When a Ga atom (bonded to 4 O; 3.57 Å from the defect) at an O vacancy holding two H (charge +2; as one H on metal and a hydroxyl; the missing O was bonded to 2 Ga and 1 Zn; nearest metals Ga at 1.8 Å, Ga at 1.9 Å, Zn at 2.6 Å, Ga at 2.9 Å and Ga at 3.7 Å) in amorphous In-Ga-Zn-O (In:Ga:Zn = 1:4:1) is calculated with r²SCAN (remark: not checked against measurements; a learned potential made the glass; without the cell's charged background, about 0.2 eV higher per unit of positive charge; with the core hole its sign may differ), the initial-state Ga 1s core-level binding energy shift relative to the Ga average in the defect-free film is 0.11 eV and the change in the atom's initial-state Ga 1s binding energy on introducing the defect is 0.14 eV.
We ran r²SCAN on a Ga atom (bonded to 5 O; 3.15 Å from the defect) at an O vacancy holding one H (charge -1; as H on metal; the missing O was bonded to 3 Ga; nearest metals Ga at 1.9 Å, Ga at 2.0 Å, Ga at 2.2 Å, Ga at 3.0 Å and Ga at 3.2 Å) in amorphous Ga2O3 (remark: not checked against measurements; a learned potential made the glass; metals trap two of the electrons; without the cell's charged background, about 0.2 eV higher per unit of positive charge; with the core hole its sign may differ) and found that its initial-state Ga 1s core-level binding energy shift relative to the Ga average in the defect-free film is -0.17 eV and its change in the atom's initial-state Ga 1s binding energy on introducing the defect is 0.10 eV.
We ran r²SCAN on a Ga atom (neighbours O at 1.84, 1.86, 1.86 and 1.89 Å; nearest metal Ga at 3.22 Å; 2.24 Å from the defect) at interstitial H (charge +1; as a hydroxyl; nearest metals Ga at 2.2 Å, Ga at 2.4 Å, Ga at 2.5 Å, In at 2.9 Å and Ga at 3.3 Å) in amorphous In-Ga oxide (In:Ga = 1:2) (remark: not checked against measurements; a learned potential made the glass; without the cell's charged background, about 0.2 eV higher per unit of positive charge; with the core hole its sign may differ) and found that its initial-state Ga 1s core-level binding energy shift relative to the Ga average in the defect-free film is 0.14 eV and its change in the atom's initial-state Ga 1s binding energy on introducing the defect is 0.52 eV.